* GdAu (space group Cmcm): r2SCAN meta-GGA (remark: metallic, and in good metals electrons carry most of the heat) ratio of bulk to shear moduli (K/G) 3.61, longitudinal wave velocity 3.12 km s⁻¹, sound velocity v_T (shear mode) 1.40 km s⁻¹, mean sound velocity v_m 1.58 km s⁻¹, θ_Debye 162 K, κ_ph,min 0.39 W m⁻¹ K⁻¹
* Ba2IrO6Rh (space group No. 12): r2SCAN meta-GGA number of electrons in occupied 5p states per Ba atom 5.9, occupied Ba 5p band centre relative to the VBM -11.82 eV, number of electrons in occupied 4d states per Rh atom 7.2, occupied Rh 4d band centre relative to the VBM -3.14 eV, number of electrons in occupied 5d states per Ir atom 6.5, occupied Ir 5d band centre relative to the VBM -4.36 eV
* Zr3Rh2Si4 (space group C2/m): r2SCAN meta-GGA imaginary dielectric function ε_2 (interband only) at 0.5 eV 62, imaginary dielectric function ε_2 (interband only) at 0.75 eV 44, imaginary dielectric function ε_2 (interband only) at 1 eV 31, imaginary dielectric function ε_2 (interband only) at 1.25 eV 25, imaginary dielectric function ε_2 (interband only) at 1.5 eV 26, imaginary dielectric function ε_2 (interband only) at 2 eV 21
* Au3GeSr (space group No. 129): r2SCAN meta-GGA Au–Ge nearest-neighbor distance 2.48 Å, Sr–Au nearest-neighbor distance 3.30 Å
* ScSe2 (space group No. 12): r2SCAN meta-GGA mean Bader atomic volume of scandium 11.2 Å3, mean Bader atomic volume of selenium 29.1 Å3
* Nb2V3W2 (space group No. 12): r2SCAN meta-GGA spectral extent of optical hyperbolicity 0.00 eV, mean ε2 over 800–2500 nm (interband only, no Drude term) 51
* LaPdPt4 (space group No. 187): r2SCAN meta-GGA DOS(E_F) 0.62 per eV per atom
* K2Mo2O5(C2O4)2·2H2O (space group P21/c): r2SCAN+U+rVV10 density of states effective mass for electrons 14 m_e, effective density of states in the conduction band at 300 K 1.3e+21 per cm³, CB1–CB2 separation 0.00 eV, effective mass (holes) 21 m_e, valence band DOS mass 21 m_e, effective density of states for holes at T = 300 K 2.4e+21 per cm³
* Nb4TaTi (space group No. 12): r2SCAN meta-GGA spectral reflectance R(λ) at 450 nm 53 %, spectral reflectance R(λ) at 550 nm 50 %, spectral reflectance R(λ) at 633 nm 55 %, spectral reflectance R(λ) at 650 nm 58 %
* Ce2InS5 (space group No. 55): r2SCAN meta-GGA number of electrons in occupied 3p states per S atom 4.6, occupied S 3p band center relative to the Fermi level -2.56 eV
* At2ClZr (space group No. 63): r2SCAN+rVV10 spectral reflectance R(λ) at 450 nm 27 %, spectral reflectance R(λ) at 550 nm 18 %, spectral reflectance R(λ) at 633 nm 15 %, spectral reflectance R(λ) at 650 nm 15 %
* Al7C3N3 (space group No. 186): r2SCAN meta-GGA ratio of bulk to shear moduli (K/G) 1.58, longitudinal wave velocity 10.4 km s⁻¹, sound velocity v_T (shear mode) 6.09 km s⁻¹, mean sound velocity v_m 6.76 km s⁻¹, θ_Debye 902 K, κ_ph,min 2.5 W m⁻¹ K⁻¹